- Ge(001) 2×1 surface without co-adsorbates, reaction Ga(C2H5)2* → GaC2H5* + H* + C2H4(g) (β-hydride elimination; the group's β H atom goes to a surface Ge atom that is three or more bonds from its site) at the two atoms of one dimer (Ge-Ga(C2H5)2 and Ge-H), 2.56 nm² cell: r2SCAN+rVV10 (remark: not checked against measurements; the surface rearranged as it relaxed) activation barrier 0.80 eV, reverse barrier (from the adsorbed products) 0.63 eV
- Si(100)-(2×1), with one H on each dimer atom, reaction Si-H* + Mn(iPr-amd)2 → Si-Mn(iPr-amd)* + HiPr-amd (ligand exchange on a hydrogen-ended surface; iPr-amd = N,N'-diisopropylacetamidinato), 1.18 nm² cell: rev-vdW-DF2//r2SCAN+rVV10 (remark: not checked against measurements; crowded by its periodic images) activation barrier (from the adsorbed state) 0.45 eV, transition-state energy (relative to the separated reactants) -0.26 eV, reverse barrier (from the adsorbed products) 0.76 eV